Calculated properties

Within harmonic transition-state theory on optB88-vdW//rev-vdW-DF2, the reaction Ti(cyclo[CCHCHCHCH])(Cp)* → Ti(Cp)* + cyclo[CCHCHCHCH]* on Si-terminated C54-TiSi2(111) (remark: the same calculation in rev-vdW-DF2 missed its lab check on barriers) is found to have a 200 °C forward rate constant, log10(k/s⁻¹) of 3.0, a 300 °C forward rate constant, log10(k/s⁻¹) of 4.9 and a 400 °C forward rate constant, log10(k/s⁻¹) of 6.3.
Within DFT (r2SCAN), an O atom (bonded to 2 In and 1 Ga; to 3 In and 1 Ga without the defect; 3.79 Å from the defect) at interstitial H (charge +1; as a hydroxyl; nearest metals In at 2.5 Å, In at 2.6 Å, In at 2.8 Å, In at 2.9 Å and In at 2.9 Å) in a-InGaZnO (In:Ga:Zn = 10:1:1) (remark: such values missed their lab check; a learned potential made the glass; the structure isn't a minimum in HSE06; includes a lasting rearrangement of the glass) is found to have a C_Q (e²qQ/h) of ¹⁷O of 4.53 MHz and an asymmetry parameter of the nuclear quadrupole interaction of 0.44.
Within LAK on r2SCAN geometries, an O atom (bonded to 1 In, 1 Ga and 1 Zn; 3.97 Å from the defect) at an O vacancy holding one H (charge +1; as H on metal; the missing O was bonded to 2 In and 1 Zn; nearest metals Zn at 2.1 Å, In at 2.1 Å, In at 2.1 Å, Ga at 3.0 Å and Zn at 3.5 Å) in amorphous InGaZnO4 quenched at 3 K/ps (remark: such values missed their lab check; a learned potential made the glass) is found to have a C_Q (e²qQ/h) of ¹⁷O of 4.02 MHz.
An O atom (bonded to 1 In and 2 Ga; 2.75 Å from the defect) at interstitial H (charge -1; as a hydroxyl; nearest metals Ga at 2.2 Å, Zn at 2.2 Å, Ga at 2.5 Å, Zn at 2.6 Å and In at 3.1 Å) in a-InGaZnO (In:Ga:Zn = 4:2:3) was studied in LAK on r2SCAN geometries (remark: such values missed their lab check; a learned potential made the glass; metals trap two of the electrons, and in HSE06 such forms are almost never as stable as charge +1; includes a lasting rearrangement of the glass), where its C_Q (e²qQ/h) of ¹⁷O equals 3.97 MHz.
Within DFT (r2SCAN), an In atom (bonded to 5 O and 1 H; to 5 O without the defect; 2.09 Å from the defect) at interstitial H (charge -1; as H on metal; nearest metals Zn at 1.6 Å, In at 2.1 Å, In at 2.3 Å, Zn at 2.6 Å and Zn at 3.1 Å) in amorphous In-Zn oxide (In:Zn = 1:1) (remark: such values missed their lab check, which had only other elements; a learned potential made the glass; usually not the lowest form at this charge; includes a lasting rearrangement of the glass) is found to have a C_Q(¹¹⁵In) of 249 MHz and an asymmetry parameter of the nuclear quadrupole interaction of 0.42.
single Rh atom on unsupported single-vacancy (SV) graphene, one C removed and the 3 vacancy-edge atoms exchanged for N was studied in r2SCAN+rVV10 (remark: this method missed its lab check), where its depth of the deepest binding site below the free-atom energy (positive if bound) equals 4.19 eV, its energy at the penetration transition state, referenced to the free atom equals -1.66 eV, its energy at the most stable site relative to bulk Rh equals 1.60 eV, its energy change on moving one Rh atom from the bulk to the transition state for crossing the sheet equals 4.13 eV, its ΔE at the most stable site, relative to an adatom on the defect-free sheet equals -2.79 eV and its energy of the penetration transition state referenced to the adatom on the pristine sheet equals -0.27 eV.
Substitutional F on the N site in c-BN (neutral, defect concentration 1 × 10²⁰ cm⁻³) was studied in HSE06 (partly with r2SCAN force constants) + T-matrix and Boltzmann transport (remark: the same calculation in r2SCAN missed its lab check; from a small supercell, whose images affect the defect strongly; rough, as a distortion around the defect is nearly unstable), where its average phonon-defect relaxation rate 1/τ at 3 THz, force-constant change only equals 1.9 ns⁻¹, its average phonon-defect relaxation rate 1/τ at 4 THz, force-constant change only equals 13 ns⁻¹, its average phonon-defect relaxation rate 1/τ at 6 THz, force-constant change only equals 270 ns⁻¹, its average phonon-defect relaxation rate 1/τ at 8 THz, force-constant change only equals 85 ns⁻¹, its average phonon-defect relaxation rate 1/τ at 12 THz, force-constant change only equals 75 ns⁻¹ and its average phonon-defect relaxation rate 1/τ at 16 THz, force-constant change only equals 140 ns⁻¹.
Within DFT (r2SCAN), interstitial Mo in beta-Ga2O3 (C2/m) (remark: the spin is unsure; a lower state may be missing) is found to have a no. of unpaired e⁻ (charge +6) of 0.0, a no. of unpaired e⁻ (charge +5) of 1, a no. of unpaired e⁻ (charge +4) of 2, a no. of unpaired e⁻ (charge +3) of 3, a no. of unpaired e⁻ (charge +2) of 2 and an on-site magnetic moment of Mo in the +5 charge state, integrated over the PAW sphere of 0.87 μ_B.
Within ωB97M(2)//PBE0-D3(BJ), the gas-phase reaction Zr(MeCp)2Me(OMe) + H2O → Zr(MeCp)Me(OH)(OMe) + MeCpH (remark: not checked against measurements; the barrier from the reactants' complex may be much higher) is found to have an apparent enthalpy barrier of the single step at 298 K, relative to infinitely separated reactants of 94.8 kJ/mol.
A free-standing wire, 0.86 nm across and running along [10-10], of Ru (P63/mmc, hexagonal) (20 atoms per unit cell, T = 300 K, transport along the wire axis) was studied in DFT (r2SCAN) (remark: not checked against measurements; magnetic here, unlike the bulk, perhaps spuriously; functionals differ widely on its moments; a lower magnetic state may have been missed), where its ballistic Landauer conductance equals 4.75 G₀, its area-normalized ballistic conductance equals 0.637 ×10¹⁵ S/m², its area-normalized ballistic conductance relative to bulk equals 0.453, its conductivity relative to bulk at the same constant relaxation time equals 0.179 and its majority-spin ballistic conductance fraction G_maj/(G_maj + G_min) equals 57 %.
Within optB88-vdW//r2SCAN+rVV10, an inhibitor layer of FC6H4NH2 (bound by FC6H4NH2 → C6H5NF* + ½ H2) on clean Cu(111) (1.48 nm² surface unit cell) (remark: r2SCAN+rVV10 missed its lab check on layers' densities and losses) is found to have an incremental reaction energy per molecule from 0 to 0.7 molecules per nm² of -0.16 eV, an incremental reaction energy per molecule from 0.7 to 1.3 molecules per nm² of -0.28 eV, an incremental reaction energy per molecule from 1.3 to 2 molecules per nm² of -0.23 eV, an incremental reaction energy per molecule from 2 to 2.7 molecules per nm² of -0.47 eV, an incremental reaction energy per molecule from 2.7 to 3.4 molecules per nm² of -0.48 eV and an incremental reaction energy per molecule from 3.4 to 4 molecules per nm² of -0.45 eV.
An O vacancy adjacent to substitutional C on the O site in ordered Hf0.5Zr0.5O2 (Pc, monoclinic) (polar orthorhombic phase, Hf and Zr in alternate (001) planes, charge +3, spin 1/2, on the O site with 1 Hf and 2 Zr at a mean 2.11 Å and the O site with 2 Hf and 1 Zr at a mean 2.11 Å, about C1 symmetry) was studied in r2SCAN on HSE06 geometries, where its total carbon spin population equals 0.65 electrons, its total hafnium spin population equals 0.07 electrons, its total oxygen spin population equals 0.21 electrons and its total zirconium spin population equals 0.07 electrons.
O bound to the Si vacancy in IrSi (Pnma, orthorhombic) (O adjacent to 2 Si and 1 Ir) was studied in DFT (r2SCAN), where its Bader charge on O equals -1.40 e and its Bader atomic volume of oxygen equals 11.1 Å³.
A free-standing wire, 1.71 nm across and running along [100], of NiAl (Pm-3m, cubic) (wire stoichiometry Al28Ni28, 56 atoms in the 1D unit cell) was studied in RPBE on rescaled r2SCAN geometries (remark: not checked against measurements), where its energy per atom relative to the bulk crystal at 0 K equals 0.326 eV per atom and its surface excess energy based on nominal area at 0 K equals 1.83 J m⁻².
the gas-phase dissociative ionization e⁻ + GeCl2(OMe2) → GeCl(OMe2) + Cl⁺ + 2 e⁻ was studied in PBE0-D3(BJ)//ωB97X-D3(BJ) (remark: not checked against measurements), where its thermodynamic threshold (T = 0 K) equals 17.08 eV.
Within ωB97X-D3(BJ), gaseous GeClI2⁺ (singlet, cation of: chlorodiiodogermyl radical) is found to have a net Hirshfeld charge on the Ge atom of 0.47 e, a net Hirshfeld charge on the Cl atom of 0.04 e and a net charge on each I atom from Hirshfeld population analysis of 0.24 e.
Within optB88-vdW//rev-vdW-DF2, Rh(acac)3* → Rh(acac)2* + acac* on H-precovered Rh(111) (7.6 H/nm²) (1.57 nm² cell, acac: acetylacetonate) (remark: the same calculation in rev-vdW-DF2 missed its lab check on clean surfaces' barriers; no saddle, and the path may rise further) is found to have a top of the proposed energy profile, referenced to the adsorbed reactant of 1.21 eV.
Within DFT (r2SCAN), a freestanding 1.78 nm (101) film of MoSi2 (I4/mmm, tetragonal) (18 atomic layers thick, Si surface and Mo subsurface layers 0.99 Å apart on each side before relaxation, [010] transport at 300 K, resolved by projection onto atom-centered spheres) is found to have a ballistic conductance projected onto layer 1 from the top (Si), normalised to the total of 4.5 %, a ballistic conductance projected onto layer 2 from the top (Mo), normalised to the total of 25.7 %, a ballistic conductance projected onto layer 3 from the top (Si), normalised to the total of 1.1 %, a ballistic conductance projected onto layer 4 from the top (Si), normalised to the total of 1.1 %, a ballistic conductance projected onto layer 5 from the top (Mo), normalised to the total of 11.2 % and a ballistic conductance projected onto layer 6 from the top (Si), normalised to the total of 0.6 %.
a pseudomorphic Zr overlayer on Mg(0001) was studied in RPBE (remark: the same calculation in r2SCAN+rVV10 missed its lab check on wetting), where its formation energy per atom of monolayer 1 relative to the unstrained bulk metal (negative = wetting) equals 0.71 eV, its formation energy per atom of monolayer 2 relative to the unstrained bulk metal equals -0.14 eV, its formation energy per atom of monolayer 3 relative to the unstrained bulk metal equals 0.03 eV, its energy per unit area to cover the bare substrate with one monolayer taken from the bulk metal equals 1.25 J m⁻², its adsorption energy per atom of the first monolayer, free-atom reference (positive = exothermic) equals 4.95 eV and its energy per atom to bury the first monolayer beneath the top substrate layer equals -0.41 eV.
Within RPBE-D3//r2SCAN+rVV10, atomic F adsorbed on chlorinated α-Al2O3(0001), with 5.1 terminal Cl and 5.1 bridging OH per nm² (coverage 0.73 per nm², reacted: on 1 Al, Cl came loose from the slab, and in the surface 1 Al-Cl bond opened) (remark: not checked against measurements; other products may be lower) is found to have a reactive chemisorption energy, gas-phase reference (negative = exothermic) of -2.29 eV.
Within hybrid DFT (HSE06), substitutional Al on the Si site in α-quartz SiO2 (P3221, trigonal) (charge +1, spin 1, about C2 symmetry, nucleus: O with 1 Si at 1.69 Å and 1 Al at 1.80 Å, with the most spin, mean of 2 alike) (remark: HSE06, which gave the structure, may spread the hole too far) is found to have a net p-electron spin within the atom's projector augmented-wave sphere of 0.597 electrons.
the 180° domain wall on (010) in polar orthorhombic (Pca21) Hf0.875Zr0.125O2 (with the tetragonal pattern reversed and the polar layers in register, which is locally Pbca, one random arrangement of 168 sites) was studied in r2SCAN+rVV10 (remark: not checked against measurements), where its domain wall formation energy (DWE) equals -39 mJ/m² and its mean barrier for the wall to move one step, held flat (with oxygen crossing the cation plane) equals 253 mJ/m².
The mean line of the regular Al atoms 3 to 5.5 Å from the metal in the amorphous Al2O3 in a stack of a-Al2O3 between two W(110) contacts (6.2 extra O/nm²) was studied in r2SCAN ΔSCF (remark: one small model of the interface; the stack has a lower, rebuilt form; the oxide's binding energies are probably too high), where its Fermi-level-referenced Al 2p binding energy (calibrated with one measured line) equals 75.48 eV.
The reaction EtSH → SEt* + H* (by S-H scission, opening one of the surface's Si-N bonds; EtSH = ethanethiol) on amorphous Si3N4 surface with 4.3 NH2 nm⁻² and 4.3 NH nm⁻² (1.16 nm² surface unit cell) was studied in HSE06-D3(BJ)//r2SCAN+rVV10 (remark: not checked against measurements; its edge-sharing tetrahedra may be unusually reactive; one patch of a glass that a learned potential made; the slab has a lower form), where its reaction energy before product desorption, relative to the separated reactants equals -0.62 eV.
the gas-phase dissociative electron attachment e⁻ + BMe2(AsH3) → BMe(AsH3) + CH3⁻ was studied in B2GP-PLYP-D3(BJ)//ωB97X-D3(BJ) (remark: not checked against measurements; a ground state's spin is unsure; the neutral has a lower form), where its thermodynamic threshold (T = 0 K) equals 3.67 eV.
Within r2SCAN+rVV10, polar orthorhombic (Pca21) HfO2 with Al on 18.8% of the cation sites and compensating vacancies on 4.69% of the O sites (zero stress, one Hf26Al6O61 SQS supercell, coherent switching, oxygen moving across the cation planes, Pbcm pathway) (remark: this method missed its lab check; the polar phase is strongly distorted; real films switch at far lower fields) is found to have an intrinsic switching field from the maximum slope of the energy path, forward of 20.4 MV/cm and an ideal coercive field from the steepest point of the switching energy profile, backward of 20.5 MV/cm.
an isolated Co⁰–Xe⁰ atom pair (lowest-energy state found, μ > 0 for Xe(δ+) polarity) was studied in scalar-relativistic r2SCAN, where its dipole moment with the atoms 0.3 Å apart equals -0.95 D, its dipole moment with the atoms 0.35 Å apart equals 1.94 D, its dipole moment with the atoms 0.4 Å apart equals -0.72 D, its dipole moment with the atoms 0.45 Å apart equals -0.18 D, its dipole moment with the atoms 0.5 Å apart equals -0.58 D and its dipole moment with the atoms 0.6 Å apart equals -0.23 D.
the gas-phase dissociative ionization e⁻ + PH2(iPr) → PH2 + iPr⁺ + 2 e⁻ was studied in B2GP-PLYP-D3(BJ)//ωB97X-D3(BJ) (remark: not checked against measurements), where its thermodynamic threshold (T = 0 K) equals 10.08 eV.
An ordered monolayer of the phosphonic acid C11H23O3P (R-PO(OH)2 → RPO3H* + ½ H2, R = undec-10-enyl) on clean Co(0001) (packing density 3.17 molecules/nm², 1 per supercell) was studied in optB88-vdW on rev-vdW-DF2 geometries (remark: this kind of calculation missed its lab check; such changes were mostly too negative; noisy by about 0.05 eV), where its work function change upon coating equals -0.90 eV.
fluorinated m-HfO2(-111) (18.3 F/nm²) with adsorbed HBr (molecularly adsorbed at 0.76 per nm²) was studied in RPA+rSE@PBEsol//r2SCAN+rVV10 (remark: not checked against measurements; the surface is metastable, as it has a lower form), where its binding energy to the surface (negative if bound) equals -0.36 eV.
interstitial oxygen in amorphous indium gallium zinc oxide (In:Ga:Zn = 5:1:6) (at a site where it rests at charge 0 as a peroxide ion, with O bonded to Zn at 2.00 Å, In at 2.18 Å, and O bonded to Zn at 2.05 Å, In at 2.20 Å, In at 2.34 Å, Fermi level at the conduction band minimum, against ½O2) was studied in hybrid DFT (HSE06) (remark: a learned potential made the glass; not checked against measurements, and a related check on crystals missed; a single hole may be bound too weakly; one site in one model; includes a lasting rearrangement of the glass), where its E^f (q = -1) equals 0.54 eV.
A Zn atom (bonded to 4 O; 3.41 Å from the defect) at interstitial H (charge +1; as a hydroxyl; nearest metals Ga at 2.4 Å, In at 2.5 Å, Ga at 2.7 Å, Ga at 2.8 Å and In at 3.2 Å) in amorphous In-Ga-Zn oxide (In:Ga:Zn = 2:2:1) was studied in LAK on r2SCAN geometries (remark: such values missed their lab check; a learned potential made the glass), where its C_Q(⁶⁷Zn) equals 23.1 MHz.